{"compound": "monoclinic Ag₂P₂TeS₅", "space_group": "Cm", "method": "DFT-PBE", "mean electron mass [electron masses]": 1.69}
{"compound": "rhombohedral NaLiTa₂O₆", "space_group": "R3", "method": "DFT-PBEsol", "mean electron mass [electron masses]": 2.43}
{"compound": "tetragonal LiSbO₂", "space_group": "P4mm", "method": "DFT (LDA)", "mean electron mass [electron masses]": 1.11}
{"compound": "rhombohedral Cd₂HfZrO₆", "space_group": "R3", "method": "DFT (LDA)", "mean electron mass [electron masses]": 0.39}
{"compound": "tetragonal Rb₂SnBr₅Cl", "space_group": "I4mm", "method": "PBE+D3", "mean electron mass [electron masses]": 0.44}
{"compound": "WMoO6", "space_group": "Pmc21", "system": "sheet, 1 layer", "method": "DFT-PBE", "mean electron mass [electron masses]": 0.49}
{"compound": "monoclinic ordered Sn₀.₅Si₀.₅O₂", "space_group": "C2", "method": "DFT-PBE", "mean electron mass [electron masses]": 0.63}
{"compound": "orthorhombic SnGeSi₄", "space_group": "Imm2", "method": "DFT-PBE", "mean electron mass [electron masses]": 0.29}